Computed values

compound & symmetry & functional & formation enthalpy [eV per atom] \\
\hline
TaAgO$_{3}$ & Pnma, no. 62 & PBEsol & -2.02 \\
Rh$_{2}$InNiO$_{6}$ & R3, no. 146 & r2SCAN & -1.14 \\
SnHfS$_{3}$ & Pnma, no. 62 & r2SCAN+rVV10 & -1.30 \\
Hf$_{4}$AsN$_{4}$Te & Pmmm, no. 47 & r2SCAN & -1.55 \\